Relaxed structures from a DFT study of EtSH adsorbed on bare Ag(111)

They can include metastable forms and reference structures, such as a clean host or a free molecule. Learned potentials proposed many of the starting structures, and made any amorphous part.

A slab (Ag64C2H6S), relaxed in r2SCAN+rVV10 with the first 32 atoms held:
73
Lattice="11.5303 0 0 -5.7651 9.9855 0 0 0 28" pbc="T T F"
Ag 0 1.664 5
Ag 2.883 1.664 5
Ag 5.765 1.664 5
Ag 8.648 1.664 5
Ag -1.441 4.161 5
Ag 1.441 4.161 5
Ag 4.324 4.161 5
Ag 7.206 4.161 5
Ag -2.883 6.657 5
Ag 0 6.657 5
Ag 2.883 6.657 5
Ag 5.765 6.657 5
Ag -4.324 9.153 5
Ag -1.441 9.153 5
Ag 1.441 9.153 5
Ag 4.324 9.153 5
Ag 1.441 0.832 7.354
Ag 4.324 0.832 7.354
Ag 7.206 0.832 7.354
Ag 10.089 0.832 7.354
Ag 0 3.329 7.354
Ag 2.883 3.329 7.354
Ag 5.765 3.329 7.354
Ag 8.648 3.329 7.354
Ag -1.441 5.825 7.354
Ag 1.441 5.825 7.354
Ag 4.324 5.825 7.354
Ag 7.206 5.825 7.354
Ag -2.883 8.321 7.354
Ag 0 8.321 7.354
Ag 2.883 8.321 7.354
Ag 5.765 8.321 7.354
Ag 2.854 0.014 9.683
Ag 5.74 0.015 9.684
Ag 8.629 0.017 9.681
Ag 11.507 0.015 9.69
Ag 1.416 2.507 9.684
Ag 4.299 2.509 9.69
Ag 7.182 2.51 9.693
Ag 10.066 2.508 9.686
Ag -0.026 5.018 9.711
Ag 2.859 5.004 9.684
Ag 5.741 5.007 9.691
Ag 8.624 5.005 9.688
Ag -1.457 7.497 9.705
Ag 1.404 7.498 9.708
Ag 4.302 7.506 9.682
Ag 7.18 7.506 9.682
Ag -0.025 1.677 12.035
Ag 2.856 1.677 12.04
Ag 5.738 1.682 12.039
Ag 8.623 1.68 12.038
Ag -1.481 4.16 12.021
Ag 1.428 4.157 12.018
Ag 4.302 4.172 12.034
Ag 7.175 4.174 12.039
Ag -2.933 6.667 12.012
Ag 2.876 6.67 12.005
Ag 5.738 6.674 12.037
Ag -4.351 9.168 12.034
Ag -1.474 9.19 12.011
Ag 1.425 9.192 12.005
Ag 4.301 9.169 12.034
Ag -0.023 6.669 12.095
H 2.645 6.47 14.582
H 1.287 8.595 14.635
S -0.262 6.751 14.743
H -1.215 7.703 14.729
C 1.114 7.793 15.359
C 2.349 6.932 15.532
H 3.184 7.547 15.869
H 2.185 6.135 16.258
H 0.794 8.229 16.305

A slab (Ag64C2H6S), relaxed in r2SCAN+rVV10 with the first 32 atoms held:
73
Lattice="11.5303 0 0 -5.7651 9.9855 0 0 0 28" pbc="T T F"
Ag 0 1.664 5
Ag 2.883 1.664 5
Ag 5.765 1.664 5
Ag 8.648 1.664 5
Ag -1.441 4.161 5
Ag 1.441 4.161 5
Ag 4.324 4.161 5
Ag 7.206 4.161 5
Ag -2.883 6.657 5
Ag 0 6.657 5
Ag 2.883 6.657 5
Ag 5.765 6.657 5
Ag -4.324 9.153 5
Ag -1.441 9.153 5
Ag 1.441 9.153 5
Ag 4.324 9.153 5
Ag 1.441 0.832 7.354
Ag 4.324 0.832 7.354
Ag 7.206 0.832 7.354
Ag 10.089 0.832 7.354
Ag 0 3.329 7.354
Ag 2.883 3.329 7.354
Ag 5.765 3.329 7.354
Ag 8.648 3.329 7.354
Ag -1.441 5.825 7.354
Ag 1.441 5.825 7.354
Ag 4.324 5.825 7.354
Ag 7.206 5.825 7.354
Ag -2.883 8.321 7.354
Ag 0 8.321 7.354
Ag 2.883 8.321 7.354
Ag 5.765 8.321 7.354
Ag 2.853 0.015 9.682
Ag 5.741 0.015 9.684
Ag 8.628 0.016 9.683
Ag 11.505 0.015 9.691
Ag 1.416 2.508 9.684
Ag 4.299 2.509 9.69
Ag 7.181 2.511 9.693
Ag 10.065 2.508 9.686
Ag -0.027 5.019 9.711
Ag 2.859 5.005 9.683
Ag 5.741 5.008 9.69
Ag 8.623 5.006 9.689
Ag -1.458 7.497 9.706
Ag 1.403 7.498 9.708
Ag 4.303 7.506 9.681
Ag 7.18 7.506 9.683
Ag -0.027 1.678 12.035
Ag 2.854 1.68 12.04
Ag 5.737 1.682 12.04
Ag 8.621 1.679 12.039
Ag -1.481 4.16 12.021
Ag 1.425 4.159 12.016
Ag 4.302 4.172 12.031
Ag 7.174 4.174 12.038
Ag -2.934 6.669 12.015
Ag 2.877 6.672 12.004
Ag 5.737 6.675 12.038
Ag -4.352 9.17 12.034
Ag -1.477 9.193 12.008
Ag 1.424 9.189 12.012
Ag 4.299 9.169 12.037
Ag -0.025 6.67 12.095
H 2.401 5.635 14.573
S -0.269 6.828 14.738
H -0.854 8.041 14.72
H 1.793 8.075 14.686
C 1.363 7.354 15.386
C 2.251 6.134 15.536
H 3.233 6.436 15.906
H 1.824 5.411 16.232
H 1.189 7.843 16.345

A slab (Ag64C2H6S), relaxed in r2SCAN+rVV10 with the first 32 atoms held:
73
Lattice="11.5303 0 0 -5.7651 9.9855 0 0 0 28" pbc="T T F"
Ag 0 1.664 5
Ag 2.883 1.664 5
Ag 5.765 1.664 5
Ag 8.648 1.664 5
Ag -1.441 4.161 5
Ag 1.441 4.161 5
Ag 4.324 4.161 5
Ag 7.206 4.161 5
Ag -2.883 6.657 5
Ag 0 6.657 5
Ag 2.883 6.657 5
Ag 5.765 6.657 5
Ag -4.324 9.153 5
Ag -1.441 9.153 5
Ag 1.441 9.153 5
Ag 4.324 9.153 5
Ag 1.441 0.832 7.354
Ag 4.324 0.832 7.354
Ag 7.206 0.832 7.354
Ag 10.089 0.832 7.354
Ag 0 3.329 7.354
Ag 2.883 3.329 7.354
Ag 5.765 3.329 7.354
Ag 8.648 3.329 7.354
Ag -1.441 5.825 7.354
Ag 1.441 5.825 7.354
Ag 4.324 5.825 7.354
Ag 7.206 5.825 7.354
Ag -2.883 8.321 7.354
Ag 0 8.321 7.354
Ag 2.883 8.321 7.354
Ag 5.765 8.321 7.354
Ag 2.857 0.016 9.685
Ag 5.751 0.009 9.709
Ag 8.613 0.01 9.705
Ag 11.51 0.017 9.682
Ag 1.417 2.51 9.69
Ag 4.297 2.51 9.684
Ag 7.182 2.51 9.687
Ag 10.069 2.512 9.684
Ag -0.024 5.004 9.685
Ag 2.858 5.002 9.679
Ag 5.741 5.007 9.691
Ag 8.624 5.007 9.693
Ag -1.465 7.503 9.688
Ag 1.415 7.517 9.708
Ag 4.302 7.503 9.682
Ag 7.183 7.504 9.691
Ag -0.025 1.68 12.037
Ag 2.854 1.681 12.031
Ag 5.732 1.702 12.018
Ag 8.631 1.7 12.012
Ag -1.466 4.176 12.04
Ag 1.416 4.173 12.035
Ag 4.296 4.175 12.038
Ag 7.179 4.181 12.039
Ag 2.869 6.65 12.001
Ag -2.912 6.671 12.039
Ag -0.036 6.657 12.021
Ag 5.742 6.671 12.036
Ag -4.351 9.17 12.04
Ag -1.49 9.165 12.019
Ag 4.321 9.168 12.01
Ag 1.415 9.168 12.089
H 3.213 7.697 14.588
S 1.433 9.305 14.731
H 8.208 0.205 14.835
H 1.676 7.004 15.095
C 2.369 7.83 15.272
C 2.812 7.907 16.719
H 3.501 8.738 16.874
H 3.33 6.985 16.992
H 1.961 8.037 17.388

A slab (Ag64C2H6S), relaxed in r2SCAN+rVV10 with the first 32 atoms held:
73
Lattice="11.5303 0 0 -5.7651 9.9855 0 0 0 28" pbc="T T F"
Ag 0 1.664 5
Ag 2.883 1.664 5
Ag 5.765 1.664 5
Ag 8.648 1.664 5
Ag -1.441 4.161 5
Ag 1.441 4.161 5
Ag 4.324 4.161 5
Ag 7.206 4.161 5
Ag -2.883 6.657 5
Ag 0 6.657 5
Ag 2.883 6.657 5
Ag 5.765 6.657 5
Ag -4.324 9.153 5
Ag -1.441 9.153 5
Ag 1.441 9.153 5
Ag 4.324 9.153 5
Ag 1.441 0.832 7.354
Ag 4.324 0.832 7.354
Ag 7.206 0.832 7.354
Ag 10.089 0.832 7.354
Ag 0 3.329 7.354
Ag 2.883 3.329 7.354
Ag 5.765 3.329 7.354
Ag 8.648 3.329 7.354
Ag -1.441 5.825 7.354
Ag 1.441 5.825 7.354
Ag 4.324 5.825 7.354
Ag 7.206 5.825 7.354
Ag -2.883 8.321 7.354
Ag 0 8.321 7.354
Ag 2.883 8.321 7.354
Ag 5.765 8.321 7.354
Ag 2.856 0.014 9.685
Ag 5.741 0.013 9.688
Ag 8.627 0.015 9.684
Ag 11.506 0.013 9.69
Ag 1.416 2.506 9.68
Ag 4.299 2.51 9.691
Ag 7.182 2.51 9.692
Ag 10.065 2.505 9.682
Ag -0.025 5.019 9.706
Ag 2.86 5.007 9.683
Ag 5.741 5.007 9.691
Ag 8.621 5.007 9.684
Ag -1.456 7.497 9.709
Ag 1.407 7.499 9.707
Ag 4.302 7.505 9.683
Ag 7.181 7.505 9.685
Ag -0.026 1.677 12.033
Ag 2.854 1.678 12.039
Ag 5.737 1.684 12.037
Ag 8.622 1.679 12.038
Ag -1.483 4.159 12.006
Ag 1.43 4.154 12.005
Ag 4.299 4.174 12.038
Ag 7.175 4.174 12.039
Ag -2.93 6.666 12.02
Ag 2.879 6.67 12.012
Ag 5.738 6.673 12.04
Ag -4.353 9.169 12.032
Ag -1.476 9.189 12.019
Ag 1.424 9.187 12.017
Ag 4.299 9.168 12.036
Ag -0.027 6.67 12.089
H 0.314 4.366 14.595
S 0.071 6.754 14.73
H 1.414 6.735 14.84
H -1.291 4.883 15.091
C -0.224 5.033 15.274
C 0.146 4.799 16.724
H 1.213 4.957 16.886
H -0.087 3.768 16.999
H -0.405 5.466 17.387

A slab (Ag64C2H6S), relaxed in rev-vdW-DF2 with the first 32 atoms held:
73
Lattice="11.6167 0 0 -5.8084 10.0604 0 0 0 28.21" pbc="T T F"
Ag 0 1.676 5.037
Ag 2.905 1.676 5.037
Ag 5.808 1.676 5.037
Ag 8.713 1.676 5.037
Ag -1.452 4.192 5.037
Ag 1.452 4.192 5.037
Ag 4.356 4.192 5.037
Ag 7.26 4.192 5.037
Ag -2.905 6.707 5.037
Ag 0 6.707 5.037
Ag 2.905 6.707 5.037
Ag 5.808 6.707 5.037
Ag -4.356 9.222 5.037
Ag -1.452 9.222 5.037
Ag 1.452 9.222 5.037
Ag 4.356 9.222 5.037
Ag 1.452 0.838 7.409
Ag 4.356 0.838 7.409
Ag 7.26 0.838 7.409
Ag 10.165 0.838 7.409
Ag 0 3.354 7.409
Ag 2.905 3.354 7.409
Ag 5.808 3.354 7.409
Ag 8.713 3.354 7.409
Ag -1.452 5.869 7.409
Ag 1.452 5.869 7.409
Ag 4.356 5.869 7.409
Ag 7.26 5.869 7.409
Ag -2.905 8.383 7.409
Ag 0 8.383 7.409
Ag 2.905 8.383 7.409
Ag 5.808 8.383 7.409
Ag 2.877 0.014 9.755
Ag 5.784 0.016 9.755
Ag 8.695 0.017 9.752
Ag 11.594 0.015 9.762
Ag 1.428 2.527 9.757
Ag 4.333 2.528 9.763
Ag 7.237 2.529 9.765
Ag 10.143 2.527 9.758
Ag 2.882 5.042 9.756
Ag 5.785 5.044 9.763
Ag 8.69 5.043 9.759
Ag -0.025 5.057 9.785
Ag -1.465 7.553 9.778
Ag 1.415 7.553 9.781
Ag 4.335 7.562 9.754
Ag 7.235 7.562 9.754
Ag -0.024 1.69 12.127
Ag 2.879 1.69 12.131
Ag 5.782 1.696 12.131
Ag 8.689 1.693 12.13
Ag -1.489 4.193 12.113
Ag 1.44 4.19 12.109
Ag 4.335 4.204 12.127
Ag 7.231 4.206 12.13
Ag -2.952 6.718 12.101
Ag 2.898 6.72 12.097
Ag 5.782 6.724 12.129
Ag -4.381 9.237 12.126
Ag 4.334 9.239 12.125
Ag -1.483 9.258 12.103
Ag 1.437 9.261 12.094
Ag -0.018 6.721 12.197
H 2.696 6.83 14.761
H 1.079 8.778 14.789
S -0.249 6.751 14.872
H -1.316 7.59 14.864
C 0.991 7.953 15.515
C 2.32 7.244 15.712
H 3.072 7.957 16.079
H 2.236 6.42 16.435
H 0.599 8.349 16.462

A slab (Ag64C2H6S), relaxed in vdW-DF2 with the first 32 atoms held:
73
Lattice="12.2405 0 0 -6.1203 10.6006 0 0 0 29.7248" pbc="T T F"
Ag 0 1.767 5.308
Ag 3.061 1.767 5.308
Ag 6.12 1.767 5.308
Ag 9.181 1.767 5.308
Ag -1.53 4.417 5.308
Ag 1.53 4.417 5.308
Ag 4.59 4.417 5.308
Ag 7.65 4.417 5.308
Ag -3.061 7.067 5.308
Ag 0 7.067 5.308
Ag 3.061 7.067 5.308
Ag 6.12 7.067 5.308
Ag -4.59 9.717 5.308
Ag -1.53 9.717 5.308
Ag 1.53 9.717 5.308
Ag 4.59 9.717 5.308
Ag 1.53 0.883 7.807
Ag 4.59 0.883 7.807
Ag 7.65 0.883 7.807
Ag 10.71 0.883 7.807
Ag 0 3.534 7.807
Ag 3.061 3.534 7.807
Ag 6.12 3.534 7.807
Ag 9.181 3.534 7.807
Ag -1.53 6.184 7.807
Ag 1.53 6.184 7.807
Ag 4.59 6.184 7.807
Ag 7.65 6.184 7.807
Ag -3.061 8.834 7.807
Ag 0 8.834 7.807
Ag 3.061 8.834 7.807
Ag 6.12 8.834 7.807
Ag 3.046 0.005 10.281
Ag 6.111 0.007 10.282
Ag 9.179 0.007 10.28
Ag 12.233 0.005 10.294
Ag 1.521 2.65 10.282
Ag 4.582 2.654 10.292
Ag 7.641 2.655 10.294
Ag 10.704 2.651 10.285
Ag -0.01 5.317 10.319
Ag 3.054 5.3 10.28
Ag 6.112 5.305 10.292
Ag 9.17 5.302 10.285
Ag -1.528 7.948 10.313
Ag 1.508 7.949 10.314
Ag 4.586 7.958 10.278
Ag 7.639 7.959 10.28
Ag -0.003 1.764 12.805
Ag 3.055 1.766 12.809
Ag 6.115 1.772 12.809
Ag 9.178 1.768 12.803
Ag -1.549 4.4 12.783
Ag 1.542 4.395 12.778
Ag 4.59 4.414 12.806
Ag 7.639 4.416 12.807
Ag -3.094 7.064 12.772
Ag 3.082 7.063 12.76
Ag 6.115 7.07 12.808
Ag -4.595 9.718 12.806
Ag -1.544 9.743 12.773
Ag 1.538 9.745 12.769
Ag 4.59 9.718 12.805
Ag 0.001 7.063 12.867
H 1.327 9.019 15.637
H 2.792 6.954 15.668
S -0.185 7.11 15.81
H -1.17 8.034 15.793
C 1.187 8.242 16.392
C 2.469 7.429 16.599
H 3.272 8.091 16.929
H 0.854 8.704 17.321
H 2.33 6.651 17.352
